DFT results

Sr$_{2}$PtH$_{4}$ (No. 139); HSE06; calculated minimum vertical gap between the valence and conduction bands 1.88 eV
tetragonal Br5Cs2IIn2 (I4, no. 79); HSE06; calculated minimum vertical gap between the valence and conduction bands 1.96 eV